Co3Ir (I4/mmm, tetragonal)
functional: r²SCAN
bulk elastic modulus: 231 GPa